1. amorphous SiO2 with 4.1 OH/nm², reaction O-SiH(NMe2)2* → O-SiH(NMeCH2)* + HNMe2 (hydrogen transfer between ligands; following O-H* + SiH(NMe2)3 → O-SiH(NMe2)2* + HNMe2; the grafted Si is bonded to one O of the surface), 1.45 nm² surface cell: r2SCAN+rVV10 (remark: not checked against measurements; one patch of a glass that a learned potential made) activation energy barrier (E_a) 2.54 eV
2. Si(111), with one H on each top Si atom, etch step (*Si)GeH2(OH) → *SiH + GeH(OH)(g) (GeH(OH) leaving), 1.15 nm² cell: HSE06-D3(BJ)//r2SCAN+rVV10 with a CCSD(T) cluster correction (remark: r2SCAN+rVV10 missed its lab check on barriers) activation energy barrier 1.63 eV, reverse activation barrier with respect to the adsorbed final state 0.52 eV, effective barrier (largest energy rise from an earlier to a later state along the pathway, including desorption) 1.63 eV